Calculations on largely disordered AgZr on top of amorphous Al2O3, with 2 interfacial O atoms per nm² with DFT (r2SCAN) (remark: a learned potential made the glass) yield a workfunction of the detached gate metal of 3.805 eV and an unrelaxed interfacial separation energy per unit area of 3.170 J/m2.
With a dielectric-dependent hybrid + spin-orbit coupling, we obtain for the Ba0.5Pb0.5Hf0.25Ti0.75O3/KTaO3 heterojunction grown on CaZrO3(001) a VBO (Ba0.5Pb0.5Hf0.25Ti0.75O3 − KTaO3) of 0.725 eV, a calculated energy gap of Ba0.5Pb0.5Hf0.25Ti0.75O3 of 2.768 eV and a calculated energy gap of KTaO3 of 3.732 eV.
With r²SCAN+rVV10, we obtain for Zn(0001) deposited on SiC(11−20) (4H structure) (remark: this method failed its lab check) an interface separation energy of 1.52 J/m2, a W_ad (capped at 2γ_metal) of 1.15 J/m2 and a θ_c of 0 deg.
Calculations on MgF2(100) grown on CaSc2O4(001) with r²SCAN+rVV10 yield a work of separation per unit area of 1.82 J/m2, a shortest nearest-neighbor distance across the interface of 2.15 angstrom and an interface dipole barrier of 1.21 eV.
With r²SCAN+rVV10, we obtain for YPd3(111) grown on rhombohedral MoS2(0001) (remark: this method failed a lab check: work of separation) a work of separation per unit area of 1.32 J/m2.
With r²SCAN+rVV10 with HSE06 band edges, we obtain for Ga(010) on AlN(10−10) (wurtzite structure) an n-type Schottky barrier height of 2.57 eV.
Calculations on F-43m CdS(110) on F-43m CdSe(110), fit 2 with r²SCAN+rVV10 with HSE06 band edges (remark: this method missed its lab check) yield a VBO (CdS − CdSe) of -0.54 eV and a CBO (CdS − CdSe) of 0.18 eV.
With r²SCAN+rVV10 with HSE06 band edges, we obtain for the Pb2ZrTiO6(110) [perovskite (100)]/Sr3P4(110) heterojunction a VBO (Pb2ZrTiO6 − Sr3P4) of -2.10 eV.
With r²SCAN+rVV10, we obtain for Pt(111) deposited on WO3(010) (monoclinic tungsten trioxide structure) an equilibrium interface separation d_eq of 1.88 angstrom.
Calculations on Pm-3m ScPd3(100) on Imma MgB7(010) with r²SCAN+rVV10 with HSE06 band edges (remark: this method failed a lab check: a barrier's change between two metals on one substrate) yield an n-type Schottky barrier height of 1.22 eV and a p-type Schottky barrier height of 0.93 eV.
Calculations on the Mg3Sb2(0001)/Y2S3(10-1) heterojunction with r²SCAN+rVV10 with HSE06 band edges yield a VBO (Mg3Sb2 − Y2S3) of 1.83 eV and a CBO (Mg3Sb2 − Y2S3) of 0.00 eV.
With r²SCAN+rVV10, we obtain for R-3m PtCoO2(01-12) on Fm-3m HoS(100) a work of separation per unit area of 2.59 J/m2, a shortest nearest-neighbor distance across the interface of 2.19 angstrom and a ΔΦ (PtCoO2 relative to HoS) of 2.60 eV.
Calculations on WP2(010)/SrZn2As2(10-11) with r²SCAN+rVV10 with HSE06 band edges (remark: this method failed a lab check: a barrier's change between two metals on one substrate) yield an n-type Schottky barrier height of 0.77 eV and a p-type Schottky barrier height of 0.31 eV.
Calculations on F-43m CdSe(110) on P-4m2 InGaAs2(100) [zincblende (110)], fit 3 with r²SCAN+rVV10 yield a work of separation per unit interface area of 0.50 J/m2, a distance between the closest film and substrate atoms of 2.44 angstrom and an interface dipole potential step of 0.14 eV.
Calculations on the InGaSb2(001) [zincblende (100)]/AlSb(100) heterojunction, coincidence cell 2 with hybrid DFT (HSE06) (remark: not checked against measurements) yield a VBO (InGaSb2 − AlSb) of 0.56 eV and a CBO (InGaSb2 − AlSb) of -0.88 eV.
Calculations on LaPt2 on AlGaN2(0001) with r²SCAN with HSE06 band edges (remark: this method failed its lab check) yield an n-type Schottky barrier height of 1.96 eV and a p-type Schottky barrier height of 2.23 eV.